Simulation summary

formula & symmetry & method & formation energy per atom [eV atom⁻¹] \\
\hline
Cu2O4Zr & I41/a & r2SCAN+U & -2.1 \\
B2N4ScY & R-3m & r2SCAN & -1.5 \\
InN2Y3 & P63/mmc & rev-vdW-DF2 & -1.4 \\
InLiTe4Zn2 & Cmcm & r2SCAN & -0.6 \\